rVV10 gives MnPSe₄ (C2/m) a length of lattice vector a of 11.98 Å, a unit-cell edge length b of 3.554 Å and a c lattice constant of 6.236 Å.
r2SCAN gives a palladium-for-iridium substitution in Al₃IrHf₂ (P6₃/mmc) (1 of 6 replaced) a length of lattice vector a of 5.231 Å, a c lattice constant of 8.397 Å, an average bond length at the dopant site (6 nearest neighbors) of 2.600 Å and a relative variation of the volume per atom of 0.271 %.
r2SCAN gives AgAu₂Mn (I4̄m2) a length of lattice vector a of 4.033 Å, a c lattice constant of 8.307 Å, a mass density of 13.68 g/cm^3, an average nearest-neighbor distance of 2.852 Å and a separation of the closest pair of atoms of 2.852 Å.
r2SCAN gives a zinc-for-mercury substitution (site 1 of 2) in AlHg₂LiSe₄ (I4̄) (1 of 10 replaced) a length of lattice vector a of 5.895 Å, a c lattice constant of 11.80 Å, an average bond length at the dopant site (4 nearest neighbors) of 2.475 Å and a relative variation of the volume per atom of -1.314 %.
r²SCAN+D3(BJ) gives VMo₂WS₈ (P3m1) a length of lattice vector a of 3.169 Å and a c lattice constant of 24.55 Å.
PBEsol gives CuBa₂TeO₆ (I4/mmm) a length of lattice vector a of 5.630 Å and a c lattice constant of 8.382 Å.
r2SCAN gives InGa4N5 (P1) a length of lattice vector a of 3.247 Å, a unit-cell edge length b of 5.636 Å, a c lattice constant of 7.291 Å, a mass density of 6.318 g/cm^3, an average nearest-neighbor distance of 1.966 Å and a mean interatomic distance between gallium and its 4 nearest neighbouring atoms of 1.961 Å.
r2SCAN gives a molybdenum-for-zirconium substitution in ordered Hf₀.₅Zr₀.₅N (P6̄m2) (1 of 9 replaced) a length of lattice vector a of 3.144 Å, a c lattice constant of 5.474 Å, an average bond length at the dopant site (6 nearest neighbors) of 2.246 Å and a relative variation of the volume per atom of -1.040 %.
r2SCAN gives Ag₄RhSc₅ (P4/mmm) a length of lattice vector a of 3.350 Å, a c lattice constant of 17.09 Å, a mass density of 6.570 g/cm^3, an average nearest-neighbor distance of 2.904 Å and a separation of the closest pair of atoms of 2.825 Å.
r2SCAN gives a ruthenium-for-rhodium substitution in RhInF₆ (R3̄) (1 of 4 replaced) a length of lattice vector a of 5.054 Å, a c lattice constant of 14.22 Å, an average bond length at the dopant site (6 nearest neighbors) of 1.996 Å and a relative variation of the volume per atom of 0.625 %.
r2SCAN predicts that a tungsten-for-vanadium substitution in MoVTa₂C₂ (P3m1) (1 of 4 replaced) has a length of lattice vector a of 3.060 Å, a c lattice constant of 9.497 Å, an average bond length at the dopant site (3 nearest neighbors) of 2.107 Å and a relative variation of the volume per atom of 0.714 %.
PBEsol predicts that a zirconium-for-calcium substitution (6-fold site) in ZnCa₃ (Cmcm) (1 of 18 replaced) has a length of lattice vector a of 3.983 Å, a unit-cell edge length b of 12.81 Å, a c lattice constant of 9.829 Å, an average bond length at the dopant site (2 nearest neighbors) of 2.751 Å and a relative variation of the volume per atom of -3.989 %.
r2SCAN gives a germanium-for-aluminum substitution in Al₄Ga₃Sr (P4/mmm) (1 of 16 replaced) a length of lattice vector a of 4.541 Å, a c lattice constant of 7.868 Å, an average bond length at the dopant site (5 nearest neighbors) of 2.656 Å and a relative variation of the volume per atom of 0.658 %.
r2SCAN gives Ni substituting for Pt in BaTiPt (P4/nmm) (1 in 8) a length of lattice vector a of 4.506 Å, a c lattice constant of 7.952 Å, an average bond length at the dopant site (4 nearest neighbors) of 2.428 Å and a relative variation of the volume per atom of 1.589 %.
PBEsol gives a (101̄0)-oriented film of Zn₂RuSi (~10 Å thick, indexed on the ordered crystal's axes) a length of lattice vector a of 3.976 Å, a unit-cell edge length b of 8.411 Å, an average nearest-neighbor distance of 2.403 Å and a vertical distance between the top and bottom atoms of 9.030 Å.
r2SCAN predicts that Al₄AuPd (P4/mmm) has a length of lattice vector a of 4.189 Å, a c lattice constant of 6.029 Å, a mass density of 6.455 g/cm^3, an average nearest-neighbor distance of 2.560 Å and a separation of the closest pair of atoms of 2.549 Å.
r2SCAN gives Sb substituting for Bi in Cu4Sn3Bi (Pmm2) (1 in 4) a length of lattice vector a of 4.191 Å, a unit-cell edge length b of 5.047 Å, a c lattice constant of 7.266 Å, an average bond length at the dopant site (6 nearest neighbors) of 2.690 Å and a relative variation of the volume per atom of -0.698 %.
r²SCAN+D3(BJ) predicts that a copper-for-molybdenum substitution in Mo₂ZrO₈ (P3̄m1) (doped with 16.7% copper) has a length of lattice vector a of 5.968 Å, a c lattice constant of 5.135 Å, an average bond length at the dopant site (4 nearest neighbors) of 1.815 Å and a relative variation of the volume per atom of -7.846 %.
PBEsol predicts that a titanium-for-yttrium substitution in Zn₃Cu₂Y (P6/mmm) (1 of 6 replaced) has a length of lattice vector a of 5.034 Å, a c lattice constant of 4.119 Å, an average bond length at the dopant site (18 nearest neighbors) of 3.081 Å and a relative variation of the volume per atom of -1.713 %.
r2SCAN gives ordered In₀.₂Ga₀.₂Al₀.₆P (P1) a length of lattice vector a of 3.923 Å, a unit-cell edge length b of 5.561 Å and a c lattice constant of 10.39 Å.
r2SCAN gives a gallium-for-aluminum substitution in Al₂Au₄ScCa (R3̄m) (1 of 8 replaced) a length of lattice vector a of 4.505 Å, a c lattice constant of 26.46 Å, an average bond length at the dopant site (6 nearest neighbors) of 2.759 Å and a relative variation of the volume per atom of 0.703 %.
r²SCAN+rVV10 gives C (P6/mmm) a length of lattice vector a of 2.457 Å, a c lattice constant of 3.544 Å, a mass density of 2.153 g/cm^3, an average nearest-neighbor distance of 1.419 Å and a mean layer spacing of 3.544 Å. Experimentally, C (phase not stated) has a density of 3.52 g/cm³ (single crystal, 298 K, listed as crystal).
HSE06 predicts that a selenium-for-sulfur substitution in ordered Cs₀.₅Rb₀.₅S (Imm2) (doped with 4.17% selenium) has a length of lattice vector a of 5.136 Å, a unit-cell edge length b of 7.212 Å, a c lattice constant of 8.879 Å, an average distance from the dopant site to its nearest neighbor of 2.251 Å and a relative variation of the volume per atom of 0.603 %.
PBEsol gives Cu substituting for Fe (next to 4 Fe and 8 Pt) in Fe6CoPt2Ni (P4mm) (16.7% Cu) a length of lattice vector a of 2.739 Å, a c lattice constant of 15.97 Å, an average bond length at the dopant site (12 nearest neighbors) of 2.674 Å and a relative variation of the volume per atom of -0.421 %.